Calculated properties

Q: What does r²SCAN give for Be(01-12) (space group P6_3/mmc) (15.8 Å slab, cut between atomic planes 0.44 Å apart, reconstructed in a cell of 2.26 × 10.60 Å)?
A: The work function is 4.8 eV.
As measured, Be (hcp, P63/mmc) has a work function of 4.98 eV.

Q: What does transition-state theory on r2SCAN+rVV10 give for the reaction C2H2N3* + H2 → triazole + H* at a full inhibitor layer of 1,2,4-triazole (bound by triazole + NH2* → C2H2N3* + NH3; 3.4 per nm²) on amorphous Si3N4 with 4.3 NH2 and 4.3 NH per nm² (1.16 nm² cell, gas at 10 Pa) (remark: this method missed its lab check on layers' densities and losses; its edge-sharing tetrahedra may be unusually reactive; one patch of a glass that a learned potential made; the slab has a lower form)?
A: The kB T² d ln k/dT for the reaction from the adsorbed state at 250 °C is 3.04 eV, the log10 of the prefactor of the reaction from the adsorbed state in s⁻¹ at 250 °C is 13.0, the log10 of the rate constant from the adsorbed state in s⁻¹ at 250 °C is -16.2 and the lg of the reactive collision probability at the surface at 250 °C is -29.7.

Q: What does LAK ΔSCF on r2SCAN geometries give for an O atom (bonded to 2 Hf at 1.95 to 1.97 Å with an angle of 108°; 2.7 Å from the defect's centre; 4.3 Å into the monoclinic HfO2(010) from the electrode's outer plane) at interstitial O (2.1 Å into the monoclinic HfO2(010) from the electrode's outer plane) in a stack of monoclinic HfO2(010) between TiN(001) electrodes (remark: atoms' shifts narrowly missed their lab check; one small model of the interface; the stack has a lower, rebuilt form; includes a wider rearrangement of the stack; atoms move off their sites; the shift's zero is unsure by a few tenths of an eV)?
A: The BE(O 1s) − mean BE(O 1s in defect-free monoclinic HfO2(010), 3–5.5 Å from the metal) is -1.16 eV.

Task: estimate the B3LYP-D4/C-PCM result for the second transition state in the aqueous cleavage of the Si-N bond of Si(OH)3-N(SiH3)2 (a cluster model of silicon nitride) by HF with acetic acid (3 further explicit waters, etchant at 1 mol/L, its parts already together, associative path; at this point: 2 H transfers).
Answer: Si–N distance to the leaving group 1.869 Å and modulus of the imaginary frequency ωi 110 cm-1

Q: What does r2SCAN+rVV10 give for a freestanding (100)-oriented brookite (Pbca) TiO2 film 6 cation layers thick (indexed on a 9.2 × 5.4 × 5.1 Å cell, with 1 HCl taken up on each face per 28 Å² cell) (remark: the same calculation in HSE06 missed its lab check; sensitive to the arrangement of H; the k-mesh can miss a band edge)?
A: The ionization energy from the bulk VBM averaged over both surfaces is 8.48 eV.

Q: What does RPBE//r2SCAN+rVV10 give for the etch step (*O)3Si(OH) + HCl(g) + H2O(g) → (*O)3SiCl + H2O(g) + H2O(g) (HCl replacing OH, with H2O as the proton's relay) on α-cristobalite SiO2(101) with 4.9 single silanols per nm² (1.63 nm² cell) (remark: r2SCAN+rVV10 missed its lab check on barriers; a higher saddle may lie on the way; the saddle covers only a later part of the step)?
A: The E(TS) − E(adsorbed state) is 1.26 eV, the energy of the transition state relative to the isolated reactants is 0.81 eV and the overall energy barrier, desorption included (largest energy rise from any state to any later state) is 1.26 eV.

Task: estimate the r²SCAN result for Zr at the Σ17 (410)[001] symmetric tilt grain boundary in fcc Cu (substituting for Cu 1.5 Å from the boundary plane, one solute atom per 0.79 nm²) (remark: this method missed its lab check).
Answer: E_seg relative to a substitutional site in bulk Cu (negative if bound) -0.40 eV

Task: estimate the r2SCAN+rVV10 result for initially unpassivated, dimerized germanium (100) in the buckled p(2×2) structure, after adsorbing 6.3 chlorine atoms per nm² (1.28 nm² cell).
Answer: N_broken (back bonds, per cell) 0.0

Task: estimate the ωB97M-V//ωB97X-D3(BJ) result for gaseous CF3CF2CFOCFCF2 (remark: not checked against measurements).
Answer: adiabatic ionization energy 8.04 eV

Task: estimate the GGA-PBEsol result for a lone Mo adatom on an Zr-doped Mo(110) surface (1/4 of top-layer sites substituted) (remark: the same calculation in r2SCAN+rVV10 missed its lab check on metal adatoms; the added element's arrangement is assumed).
Answer: adsorption energy relative to the free atom (negative = bound) -5.977 eV

Q: What does HSE give for N on O's site next to interstitial H in α-Al2O3 (space group R-3c) (in its lowest form at each charge) (remark: the supercell may bias an open shell's anisotropy; not checked against measurements)?
A: The strain derivative of the defect formation energy, dE_f/dε, for biaxial tension in the (001) plane, q = +1, EF at the VBM is 28 meV/%, the lowest slope of formation energy vs. tensile strain among defect orientations, uniaxial stress along [100], charge +1, Fermi level at the valence band maximum is -11 meV/% and the max. dE_f/dε over orientations (uniaxial stress ∥ [100], tensile ε > 0, q = +1, EF = E_VBM) is 21 meV/%.

Task: estimate the RPBE on rescaled PBEsol geometries result for the (2 -1 1) surface of NiAl (space group Pm-3m) (unreconstructed, vicinal to Al-ended (100), second lowest-energy edge termination in PBEsol at midway chemical potentials, whose least coordinated atom is Ni with 8 neighbours, with 1 fewer Al atom per period than the crystal and its terraces would have) (remark: not checked against measurements).
Answer: γ_surf (chemical potentials midway between the pure elements' limits) 1.8 J/m²

Q: What does LAK + Boltzmann transport with a constant mean free path give for In2NiCa (space group Cmcm) (r2SCAN structure, axes a < c < b) (remark: the same calculation in r2SCAN missed its lab check; a component's sign depends on the scattering that is assumed)?
A: The low-field ordinary Hall constant at 295 K for a field applied along the a direction (positive if hole-like) is -0.184 ×10⁻¹⁰ m³/C, the ordinary low-field Hall coefficient RH for B ∥ b at 295 K (negative for electrons) is 3.54 ×10⁻¹⁰ m³/C, the ordinary Hall coefficient R0 in the low-field limit (T = 295 K, H ∥ c, negative for electrons) is -1.65 ×10⁻¹⁰ m³/C and the orientation-averaged normal Hall coefficient at 295 K (low field, negative for n-type conduction) is 0.571 ×10⁻¹⁰ m³/C.

Task: estimate the scalar-relativistic r2SCAN result for an isolated pair of neutral Nb and Sb atoms (lowest electronic state found, spin-unrestricted).
Answer: ⟨S²⟩ value at R = 1.4 Å 2.02, ⟨S²⟩ value at R = 1.5 Å 6.03, ⟨S²⟩ value at R = 1.6 Å 6.04, ⟨S²⟩ value at R = 1.8 Å 6.05, ⟨S²⟩ value at R = 2 Å 2.04 and ⟨S²⟩ value at R = 2.2 Å 2.12

Q: What does PBE0-D3(BJ)//ωB97X-D3(BJ) give for the gas-phase dissociative electron attachment e⁻ + SnH2(NCMe) → SnH(NCMe) + H⁻ (NCMe: acetonitrile) (remark: not checked against measurements)?
A: The thermochemical threshold Eth(0 K) is 2.00 eV.

Q: What does PBEsol + non-self-consistent spin-orbit coupling on rescaled r2SCAN geometries give for a free-standing 1.53 nm diameter [2-1-10] nanowire of Os (space group P63/mmc) (36 atoms per repeat, 300 K, current along the wire) (remark: not checked against measurements)?
A: The ballistic conductance at -0.2 eV relative to the Fermi level is 30.5 G₀, the ballistic conductance at -0.1 eV relative to the Fermi level is 31.6 G₀, the ballistic conductance at +0.1 eV relative to the Fermi level is 29.6 G₀ and the ballistic conductance at +0.2 eV relative to the Fermi level is 27.7 G₀.